{"compound": "GaInZnO4", "space_group": "R3m", "system": "Y replacing Zn (Y_Zn), ordered cell, defect charge +1, defect density 1e20 cm⁻³, scattering by free carriers not included", "method": "r²SCAN + T-matrix and Boltzmann transport", "remark": "this method missed its lab check on dopants that give free carriers; the defect's scattering is probably a little low; the real, disordered material conducts heat much less well", "in-plane (⊥ c) lattice thermal conductivity at room temperature [W/(m·K)]": 22.0, "phonon thermal conductivity parallel to the c-axis at room temperature [W/(m·K)]": 16.7}
{"compound": "alpha-Ga2O3", "space_group": "R-3c", "system": "C replacing O (C_O), charge state +4, off-site C (interstitial–vacancy-like), free-carrier scattering neglected, defect concentration 1×10²⁰ cm⁻³, directionally averaged", "method": "r²SCAN + T-matrix and Boltzmann transport", "remark": "this method missed its lab check on dopants that give free carriers; the defect's scattering is probably a little low", "κ_lat at room temperature with the defect modeled as a pure force-constant perturbation [W/(m·K)]": 9.97}
{"compound": "4H-SiC", "space_group": "P63mc", "system": "vanadium replacing C, 4H polytype, quasi-cubic C site, neutral charge state with 3 unpaired electrons, V relaxed off-site into an interstitial–vacancy-like pair, directionally averaged", "method": "HSE06 (partly with r²SCAN force constants) + T-matrix and Boltzmann transport", "remark": "the same calculation in r2SCAN missed its lab check; leaves out scattering by the defect's spin or reorientation; rough, as it's largely extrapolated to long waves; from a small supercell, whose images affect the defect strongly", "lattice thermal conductivity (LTC) with 1 × 10^21 defects/cm^3 at room temperature [W/(m·K)]": 74.3}
{"compound": "wurtzite BeO", "system": "spherical average", "method": "HSE06 (partly with r²SCAN force constants) + Boltzmann transport (3- and 4-phonon scattering)", "remark": "not checked against measurements", "isotopically pure lattice thermal conductivity at room temperature [W/(m·K)]": 391}
{"compound": "zincite (ZnO)", "system": "Y replacing Zn (Y_Zn), direction-averaged, q = +1, n_def = 1e20 cm⁻³, carrier-phonon scattering not included", "method": "HSE06 (partly with r²SCAN force constants) + T-matrix and Boltzmann transport", "remark": "the same calculation in r2SCAN missed its lab check on dopants that give free carriers; the defect's scattering is probably a little low", "LTC at room temperature with a 20 nm boundary MFP [W/(m·K)]": 9.56, "LTC at room temperature with a 100 nm boundary MFP [W/(m·K)]": 17.2, "LTC at room temperature with a 1000 nm boundary MFP [W/(m·K)]": 26.2}
{"compound": "wurtzite GaN", "system": "Ti replacing Ga (Ti_Ga), direction-averaged, q = +1, n_def = 1e20 cm⁻³, carrier-phonon scattering not included", "method": "PBEsol (partly with r²SCAN force constants) + T-matrix and Boltzmann transport", "remark": "the same calculation in r2SCAN missed its lab check on dopants that give free carriers; from a small supercell, whose images affect the defect strongly", "LTC at room temperature with the defect modelled solely by its mass difference ΔM [W/(m·K)]": 192}
{"compound": "bixbyite In2O3", "space_group": "Ia-3", "system": "Al on In's site, S6-symmetric In site, neutral", "method": "PBEsol (partly with r²SCAN force constants) + T-matrix and Boltzmann transport", "remark": "the same calculation in r2SCAN missed its lab check", "phononic thermal conductivity at room temperature with 1 × 10¹⁷ defects per cubic centimeter [W/(m·K)]": 12.8, "phonon thermal conductivity at room temperature and a defect density of 1 × 10¹⁸ cm⁻³ [W/(m·K)]": 12.8, "300 K lattice thermal conductivity at a defect density of 1E19 cm-3 [W/(m·K)]": 12.7, "κ_L at room temperature with 1 × 10²⁰ defects/cm³ [W/(m·K)]": 12.1, "lattice thermal conductivity (LTC) with 1 × 10^21 defects/cm^3 at room temperature [W/(m·K)]": 9.08}
{"compound": "β-Si3N4", "space_group": "P63/m", "system": "O at an interstitial site (O_i), q = -2, without phonon-carrier scattering, orientational average", "method": "HSE06 (partly with r²SCAN force constants) + T-matrix and Boltzmann transport", "remark": "the same calculation in r2SCAN missed its lab check on dopants that give free carriers; the defect's scattering is probably a little low; this method makes the pure crystal's conductivity far too high", "phononic thermal conductivity at room temperature with 1 × 10¹⁷ defects per cubic centimeter [W/(m·K)]": 204, "phonon thermal conductivity at room temperature and a defect density of 1 × 10¹⁸ cm⁻³ [W/(m·K)]": 201, "300 K lattice thermal conductivity at a defect density of 1E19 cm-3 [W/(m·K)]": 180, "κ_L at room temperature with 1 × 10²⁰ defects/cm³ [W/(m·K)]": 112, "lattice thermal conductivity (LTC) with 1 × 10^21 defects/cm^3 at room temperature [W/(m·K)]": 49.1}
{"compound": "zinc-blende InP", "space_group": "F-43m", "system": "C on P's site, charge -1, no free-carrier scattering, 1e20 defects/cm³", "method": "PBEsol (partly with r²SCAN force constants) + T-matrix and Boltzmann transport", "remark": "the same calculation in r2SCAN missed its lab check on dopants that give free carriers; the defect's scattering is probably a little low", "κ_lat at room temperature with the defect modeled as a pure force-constant perturbation [W/(m·K)]": 33.5}
{"compound": "cubic BAs", "system": "Y replacing B (Y_B), charge state 0, optimized geometry with off-center Y, similar to an interstitial-vacancy complex", "method": "r²SCAN + T-matrix and Boltzmann transport", "remark": "this method missed its lab check; rough, as it's largely extrapolated to long waves", "lattice thermal conductivity (LTC) with 1 × 10^21 defects/cm^3 at room temperature [W/(m·K)]": 31.3}
{"compound": "zinc-blende InAs", "space_group": "F-43m", "system": "Si replacing As (Si_As), -1 charge state, 1 × 10²⁰ defects per cm³, excluding phonon scattering by free carriers", "method": "HSE06 (partly with r²SCAN force constants) + T-matrix and Boltzmann transport", "remark": "the same calculation in r2SCAN missed its lab check on dopants that give free carriers; the defect's scattering is probably a little low", "LTC at room temperature with a 20 nm boundary MFP [W/(m·K)]": 3.26, "LTC at room temperature with a 100 nm boundary MFP [W/(m·K)]": 7.27, "LTC at room temperature with a 1000 nm boundary MFP [W/(m·K)]": 15.4}
{"compound": "alpha-Al2O3", "system": "Nb replacing Al (Nb_Al), isotropic average, -1 charge state, 3 unpaired spins, electron-phonon scattering not included", "method": "PBEsol (partly with r²SCAN force constants) + T-matrix and Boltzmann transport", "remark": "the same calculation in r2SCAN missed its lab check on dopants that give free carriers; the defect's scattering is probably a little low; leaves out scattering by the defect's spin or reorientation", "phononic thermal conductivity at room temperature with 1 × 10¹⁷ defects per cubic centimeter [W/(m·K)]": 36.4, "phonon thermal conductivity at room temperature and a defect density of 1 × 10¹⁸ cm⁻³ [W/(m·K)]": 36.2, "300 K lattice thermal conductivity at a defect density of 1E19 cm-3 [W/(m·K)]": 34.5, "κ_L at room temperature with 1 × 10²⁰ defects/cm³ [W/(m·K)]": 26.0, "lattice thermal conductivity (LTC) with 1 × 10^21 defects/cm^3 at room temperature [W/(m·K)]": 12.6}